- AlY$_{3}$N$_{2}$ [No. 194]: DFT (r2SCAN) modulus of elasticity in shear 73 GPa, modulus of elasticity in tension 180 GPa